Relaxed structures from a DFT study of an O vacancy near the interface of Al2SiO5 on GaN(0001)

They can include metastable forms and reference structures, such as a clean host or a free molecule. Learned potentials proposed many of the starting structures, and made any amorphous part.

A periodic cell (Al30Ga75H4N75O75Si15), relaxed in HSE06:
274
Lattice="11.4785 0 0 -0.4415 11.47 0 0.5053 -0.5656 23.5528" pbc="T T T"
N 3.56 0.922 0.037
N 0.973 10.137 0.049
N 0.436 1.664 0.076
N 2.658 3.964 0.084
N 8.032 5.548 0.102
N 10.259 7.843 0.08
N 7.205 8.591 0.055
N 9.354 10.865 0.09
Ga 8.43 0.714 0.514
Ga 5.357 1.484 0.504
Ga 3.604 7.53 0.523
Ga 10.65 3.012 0.641
Ga 7.53 3.729 0.56
Ga 4.466 4.512 0.588
Ga 1.378 5.298 0.615
Ga 9.843 5.997 0.611
Ga 6.655 6.818 0.634
Ga 5.819 9.823 0.56
Ga 2.797 10.551 0.591
Ga 2.216 2.193 0.692
Ga 0.566 8.328 0.658
Ga 8.906 9.074 0.727
Ga -0.358 11.376 0.723
N 8.445 0.686 2.49
N 5.375 1.443 2.484
N 7.568 3.738 2.524
N 3.593 7.561 2.526
N 5.822 9.88 2.526
N 2.27 2.193 2.614
N 10.662 2.982 2.589
N 4.482 4.498 2.556
N 1.401 5.296 2.573
N 9.8 6.038 2.57
N 6.692 6.808 2.589
N 0.541 8.334 2.59
N 8.92 9.098 2.642
N 2.739 10.619 2.554
N -0.369 11.379 2.638
Ga 6.69 0.183 3.173
Ga 3.622 0.926 3.196
Ga 0.504 1.705 3.242
Ga 8.885 2.468 3.173
Ga 5.805 3.228 3.166
Ga 2.723 4 3.191
Ga 11.12 4.769 3.207
Ga 8.019 5.526 3.179
Ga 4.916 6.289 3.174
Ga 1.864 7.061 3.225
Ga 10.252 7.816 3.224
Ga 7.128 8.593 3.203
Ga 4.057 9.337 3.173
Ga 0.985 10.117 3.231
Ga 9.327 10.897 3.223
N 6.7 0.184 5.136
N 8.904 2.468 5.129
N 5.813 3.236 5.125
N 2.725 3.995 5.15
N 8.027 5.529 5.137
N 4.924 6.295 5.135
N 4.055 9.354 5.138
N 3.616 0.94 5.155
N 0.522 1.705 5.187
N 11.127 4.764 5.152
N 1.855 7.066 5.171
N 10.251 7.835 5.17
N 7.134 8.599 5.154
N 0.975 10.13 5.177
N 9.345 10.898 5.165
Ga 11.556 -0.08 5.812
Ga 8.464 0.695 5.79
Ga 5.377 1.461 5.779
Ga 2.293 2.219 5.807
Ga 10.669 2.983 5.777
Ga 7.579 3.741 5.761
Ga 4.489 4.514 5.772
Ga 1.416 5.277 5.786
Ga 9.8 6.04 5.761
Ga 6.688 6.805 5.76
Ga 3.625 7.575 5.798
Ga 0.543 8.348 5.808
Ga 8.904 9.106 5.778
Ga 5.809 9.869 5.791
Ga 2.745 10.626 5.809
N 8.482 0.696 7.742
N 5.378 1.472 7.729
N 10.681 2.986 7.726
N 7.587 3.739 7.715
N 4.485 4.519 7.729
N 1.425 5.284 7.731
N 9.817 6.043 7.701
N 6.687 6.806 7.711
N 3.63 7.578 7.749
N 8.909 9.108 7.727
N 5.808 9.873 7.749
N 11.552 -0.078 7.771
N 2.292 2.221 7.78
N 0.562 8.373 7.757
N 2.748 10.632 7.771
Ga 6.706 0.197 8.344
Ga 11.144 4.766 8.34
Ga 8.036 5.542 8.289
Ga 10.261 7.839 8.312
Ga 3.632 0.94 8.396
Ga 0.507 1.71 8.381
Ga 8.925 2.483 8.368
Ga 5.81 3.262 8.36
Ga 2.734 4.022 8.404
Ga 4.93 6.29 8.397
Ga 1.87 7.064 8.382
Ga 7.143 8.585 8.354
Ga 4.051 9.342 8.44
Ga 0.985 10.163 8.432
Ga 9.342 10.876 8.404
N 8.062 5.556 10.212
N 10.297 7.835 10.232
N 6.713 0.218 10.275
N 0.492 1.713 10.346
N 8.945 2.499 10.332
N 5.81 3.284 10.315
N 11.162 4.763 10.282
N 1.866 7.063 10.316
N 7.14 8.571 10.297
N 3.647 0.95 10.362
N 2.718 4.03 10.387
N 4.925 6.269 10.356
N 4.049 9.32 10.415
N 0.986 10.221 10.419
N 9.314 10.866 10.384
Ga 7.599 3.807 10.843
Ga 9.834 6.066 10.781
Ga 8.45 0.715 10.94
Ga 5.421 1.477 10.914
Ga 2.273 2.216 10.867
Ga 6.709 6.78 10.882
Ga 0.558 8.371 10.867
Ga 5.843 9.879 10.909
Ga 11.492 -0.049 11.021
Ga 10.699 3.03 10.983
Ga 1.391 5.324 11.005
Ga 8.919 9.021 10.972
Ga 4.484 4.521 11.055
Ga 3.604 7.522 11.099
Ga 2.795 10.64 11.11
H 9.121 8.656 12.451
O 9.806 5.756 12.601
O 0.914 8.48 12.634
O 6.046 10.24 12.64
O 2.254 2.025 12.734
O 7.622 3.822 12.701
O 6.838 6.37 12.662
O 8.375 1.034 12.822
O 5.532 1.799 12.792
O 11.115 0.366 12.891
O 11.129 3.18 12.88
O 1.114 5.476 12.912
O 3.55 7.03 12.857
O 3.279 10.803 12.903
O 4.161 4.077 12.972
Al 7.189 2.247 13.412
Al 8.254 5.436 13.439
Al 0.617 1.789 13.522
Al 3.912 2.265 13.466
Al 10.999 4.856 13.575
Al 9.542 0.13 13.851
Al 2.311 6.418 13.86
O 8.25 9.988 13.995
Si 0.688 8.854 14.144
Si 6.554 9.98 14.106
Al 6.363 6.958 14.287
Si 2.887 10.97 14.436
O 1.404 10.262 14.533
Si 4.399 4.466 14.62
O 9.218 4.491 14.647
O 8.155 6.953 14.583
O 10.666 8.634 14.633
O 6.005 8.576 14.658
O 3.583 1.123 14.786
O 5.582 5.51 14.856
Al 8.948 8.517 14.864
O 1.462 7.595 14.959
O 7.335 2.463 15.082
O 2.986 5.257 15.147
O 6.636 -0.352 15.165
O 0.868 1.709 15.182
O 11.279 5.491 15.338
O 9.769 0.69 15.431
O 3.634 10.419 15.83
Si 9.842 4.925 16.056
Al 0.349 6.952 16.27
Al 3.95 2.243 16.417
O 8.635 9.168 16.404
Si 6.886 2.43 16.576
Al 5.305 11.034 16.64
Al 1.221 1.161 16.731
O 5.541 1.467 16.743
O 9.449 6.205 16.929
Al 9.536 1.034 17.037
O 10.089 3.61 16.962
Al 2.664 4.879 16.975
O 0.873 10.827 17.015
O 1.541 3.47 17.159
O 6.69 3.851 17.25
O 2.898 1.112 17.309
O 11.302 8.266 17.276
O 1.504 6.209 17.378
Al 2.738 10.753 17.407
O 4.037 3.778 17.502
O 7.917 1.575 17.568
O 3.889 6.598 17.703
O 6.649 6.773 17.762
Si 8.171 9.593 17.829
O 6.579 10.068 17.765
Al 11.515 3.327 17.915
Si 0.494 9.526 17.939
O 11.222 1.428 17.953
O 2.112 9.109 18.138
O 9.43 -0.404 18.226
Al 8.347 6.69 18.246
O 4.31 10.826 18.198
Al 2.442 7.347 18.427
Al 5.515 4.019 18.53
Si 5.272 6.862 18.554
O 8.442 8.383 18.849
Al 5.478 10.028 19.226
O 11.283 10.16 19.222
Al 10.769 0.093 19.31
O 4.945 8.283 19.314
Al 7.511 1.718 19.426
O 11.247 4.136 19.433
O 8.747 5.34 19.355
O 5.31 5.505 19.529
O 9.097 2.584 19.584
O 6.131 2.762 19.611
Si 9.638 4.135 19.819
O 7.145 0.033 19.957
O 2.044 6.981 20.025
O 10.639 0.886 20.927
O 5.351 10.012 21.078
O 1.704 -0.366 21.319
O 1.369 2.559 21.309
O 2.288 4.717 21.275
O 9.377 7.282 21.331
O 6.332 7.448 21.343
O 7.573 1.922 21.374
O 4.552 2.588 21.421
O 9.984 3.854 21.433
O 2.903 9.061 21.363
O 8.026 9.813 21.369
Si 6.174 2.903 21.536
Al 0.401 4.232 21.506
O 6.639 4.439 21.492
Al 5.616 5.841 21.512
O 0.306 6.053 21.491
Si 2.355 6.349 21.473
O 4.005 6.666 21.491
Al 4.576 8.421 21.509
O 0.205 8.659 21.477
Si 6.755 10.779 21.49
Al 9.361 2.138 21.561
Al 7.902 8.096 21.712
Al 0.791 0.993 21.784
Al 2.998 3.204 21.794
Si 1.496 9.598 21.829
Si 10.86 7.324 21.882
H 4.017 0.365 22.571
H 8.51 4.987 22.637
H 9.857 10.221 22.626
N 7.157 -0.356 23.26
N 9.421 1.919 23.448
N 6.269 2.684 23.434
N 2.287 6.52 23.363
N 11.659 4.17 23.497
N 5.439 5.705 23.529
N 4.604 8.732 23.486

A periodic cell (Al30Ga75H4N75O76Si15), relaxed in r2SCAN:
275
Lattice="11.4785 0 0 -0.4415 11.47 0 0.5053 -0.5656 23.5528" pbc="T T T"
N 3.586 0.933 0.031
N 7.244 8.618 0.039
N 0.999 10.145 0.037
N 0.47 1.673 0.057
N 2.697 3.974 0.08
N 8.072 5.564 0.068
N 10.287 7.855 0.056
N 9.383 10.884 0.07
Ga 8.458 0.738 0.489
Ga 5.383 1.506 0.495
Ga 7.57 3.742 0.544
Ga 10.684 3.012 0.646
Ga 4.508 4.528 0.581
Ga 1.423 5.308 0.629
Ga 9.874 6.016 0.615
Ga 6.701 6.841 0.632
Ga 3.638 7.542 0.563
Ga 5.855 9.844 0.571
Ga 2.815 10.569 0.607
Ga 2.244 2.204 0.693
Ga 0.594 8.337 0.652
Ga 8.942 9.094 0.724
Ga -0.33 11.39 0.719
N 8.469 0.698 2.471
N 5.396 1.455 2.474
N 7.596 3.749 2.51
N 4.511 4.508 2.548
N 3.616 7.569 2.541
N 5.848 9.889 2.529
N 2.293 2.202 2.615
N 10.688 2.988 2.589
N 1.428 5.305 2.578
N 9.825 6.048 2.567
N 6.723 6.82 2.581
N 0.565 8.34 2.583
N 8.949 9.11 2.637
N 2.758 10.627 2.561
N -0.346 11.387 2.634
Ga 6.715 0.198 3.174
Ga 3.646 0.936 3.205
Ga 8.908 2.475 3.178
Ga 5.832 3.236 3.167
Ga 2.752 4.008 3.201
Ga 11.143 4.775 3.217
Ga 8.046 5.532 3.185
Ga 4.948 6.295 3.182
Ga 1.882 7.069 3.243
Ga 10.275 7.825 3.233
Ga 7.158 8.603 3.212
Ga 4.081 9.35 3.189
Ga 1.002 10.122 3.242
Ga 9.348 10.909 3.23
Ga 0.527 1.71 3.254
N 6.717 0.189 5.133
N 8.921 2.467 5.133
N 5.83 3.235 5.125
N 8.047 5.53 5.137
N 4.946 6.297 5.133
N 4.071 9.358 5.147
N 3.632 0.94 5.162
N 0.536 1.705 5.197
N 2.743 3.999 5.155
N 11.143 4.765 5.159
N 1.867 7.069 5.184
N 10.268 7.836 5.175
N 7.155 8.603 5.159
N 0.986 10.128 5.186
N 9.36 10.902 5.174
Ga 11.571 -0.081 5.834
Ga 8.473 0.696 5.81
Ga 5.395 1.459 5.796
Ga 2.309 2.22 5.818
Ga 10.683 2.985 5.796
Ga 7.595 3.743 5.771
Ga 4.51 4.518 5.784
Ga 1.429 5.277 5.806
Ga 9.816 6.044 5.781
Ga 6.708 6.807 5.773
Ga 3.644 7.574 5.807
Ga 0.553 8.349 5.836
Ga 8.924 9.106 5.801
Ga 5.829 9.874 5.803
Ga 2.754 10.626 5.827
N 5.386 1.46 7.747
N 10.688 2.984 7.746
N 7.594 3.736 7.718
N 4.502 4.52 7.733
N 9.828 6.044 7.717
N 6.704 6.802 7.713
N 3.643 7.569 7.747
N 8.93 9.098 7.747
N 11.563 -0.086 7.795
N 8.477 0.689 7.763
N 2.299 2.217 7.783
N 1.429 5.279 7.751
N 0.561 8.364 7.785
N 5.821 9.87 7.753
N 2.742 10.623 7.788
Ga 8.046 5.538 8.317
Ga 6.703 0.181 8.396
Ga 3.632 0.934 8.413
Ga 0.518 1.706 8.403
Ga 8.924 2.481 8.385
Ga 5.82 3.255 8.376
Ga 2.753 4.016 8.407
Ga 11.142 4.769 8.374
Ga 4.952 6.293 8.419
Ga 1.887 7.064 8.397
Ga 10.267 7.824 8.375
Ga 7.154 8.578 8.375
Ga 4.063 9.333 8.441
Ga 9.344 10.871 8.425
Ga 0.984 10.145 8.476
N 8.07 5.542 10.224
N 6.686 0.192 10.35
N 8.933 2.491 10.345
N 5.808 3.268 10.32
N 11.155 4.764 10.327
N 1.889 7.063 10.324
N 10.296 7.81 10.312
N 7.152 8.572 10.296
N 3.622 0.935 10.374
N 0.498 1.701 10.369
N 2.744 4.019 10.379
N 4.946 6.282 10.367
N 4.051 9.311 10.388
N 9.306 10.866 10.394
N 0.969 10.178 10.491
Ga 2.28 2.221 10.9
Ga 7.588 3.812 10.881
Ga 9.799 6.042 10.886
Ga 0.572 8.325 10.944
Ga 8.44 0.715 10.959
Ga 5.38 1.478 10.95
Ga 10.684 3.01 10.978
Ga 1.427 5.313 10.963
Ga 6.73 6.793 10.975
Ga 8.902 9.023 11.009
Ga 5.835 9.836 10.958
Ga 11.474 -0.061 11.052
Ga 4.513 4.539 11.055
Ga 3.642 7.532 11.125
Ga 2.805 10.613 11.105
H 9.074 8.756 12.5
O 7.564 3.8 12.723
O 9.755 5.687 12.739
O 6.923 6.454 12.699
O 5.882 9.779 12.734
O 8.293 1.014 12.832
O 5.427 1.807 12.816
O 2.222 2.113 12.772
O 0.949 8.198 12.756
O 11.053 0.369 12.905
O 11.074 3.153 12.891
O 4.215 4.21 12.931
O 1.165 5.454 12.866
O 3.519 7.088 12.885
O 3.312 10.651 12.873
Al 7.096 2.234 13.41
Al 0.585 1.774 13.517
Al 11.114 4.836 13.467
Al 8.099 5.491 13.53
Al 3.857 2.283 13.617
Al 2.132 6.657 13.787
Al 9.461 0.136 13.889
O 8.085 10.048 14.062
Si 0.563 8.854 14.179
Si 6.404 9.9 14.212
O 1.358 10.234 14.421
Si 2.872 10.881 14.386
Si 4.338 4.821 14.457
O 10.509 8.976 14.472
O 3.428 0.982 14.741
O 8.2 7.034 14.822
O 8.655 4.512 14.919
Al 8.877 8.659 14.879
O 5.62 5.595 14.97
O 6.385 -0.287 15.058
O 7.15 2.356 15.085
O 4.122 3.296 15.137
O 2.974 5.537 15.089
O 1.126 7.55 15.083
O 6.042 8.616 15.126
O 0.736 1.698 15.194
O 11.168 5.224 15.249
Al 6.535 7.004 15.435
O 9.691 0.704 15.471
O 3.538 10.306 15.829
Si 9.739 4.738 16.005
Al 0.092 6.737 16.428
O 8.743 9.238 16.478
Al 5.614 -0.383 16.605
Al 1.054 0.807 16.575
Si 6.682 2.428 16.565
Al 3.634 2.356 16.688
O 5.317 1.512 16.826
O 10.081 3.335 16.813
O 1.749 3.495 16.915
Al 2.764 5.004 16.913
O 0.748 10.557 16.863
Al 9.491 1.399 16.983
O 9.726 6.08 16.972
O 6.61 3.89 17.197
O 2.671 0.97 17.326
O 6.68 6.832 17.342
O 1.467 6.152 17.39
O 11.169 8.11 17.448
Al 2.66 10.638 17.39
O 7.782 1.612 17.532
O 3.891 6.628 17.618
Al 11.698 3.237 17.662
O 3.987 3.866 17.733
O 6.56 10.191 17.709
Si 8.151 9.722 17.84
O 11.294 1.388 17.876
Si 0.393 9.413 17.972
Al 8.474 6.733 18.173
O 2.034 9.049 18.179
O 4.223 10.803 18.19
O 9.355 -0.287 18.289
Si 5.34 6.927 18.367
Al 2.401 7.308 18.403
Al 5.55 4.066 18.558
O 8.317 8.399 18.81
O 11.279 4.137 19.088
O 5.106 8.321 19.122
O 8.776 5.322 19.247
Al 5.473 10.085 19.18
O 11.25 10.194 19.208
Al 10.758 0.154 19.255
Al 7.532 1.73 19.378
O 9.15 2.564 19.446
O 5.556 5.654 19.38
O 6.18 2.812 19.62
Si 9.744 4.111 19.635
O 7.072 0.082 19.959
O 2.078 6.95 20.013
O 10.686 0.914 20.899
O 5.347 10 21.052
O 1.757 -0.365 21.298
O 7.657 1.988 21.329
O 1.406 2.579 21.305
O 10.128 3.841 21.263
O 2.333 4.73 21.298
O 9.395 7.311 21.285
O 8.04 9.863 21.324
O 4.596 2.589 21.406
O 4.07 6.674 21.435
O 6.349 7.523 21.358
O 0.236 8.657 21.445
O 2.927 9.019 21.36
Al 9.434 2.162 21.518
Si 6.222 2.93 21.499
O 6.65 4.483 21.462
Al 5.686 5.906 21.535
O 0.296 6.038 21.459
Si 2.428 6.36 21.467
Si 6.743 10.796 21.468
Al 0.462 4.245 21.586
Al 4.609 8.445 21.584
Al 7.937 8.149 21.691
Al 0.833 0.996 21.756
Al 3.046 3.205 21.788
Si 1.525 9.597 21.815
Si 10.879 7.325 21.854
H 4.037 0.369 22.563
H 8.551 5.018 22.601
H 9.896 10.239 22.604
N 7.171 -0.337 23.24
N 9.466 1.948 23.416
N 6.311 2.704 23.406
N 2.331 6.534 23.35
N 11.692 4.182 23.513
N 5.478 5.735 23.528
N 4.629 8.746 23.51
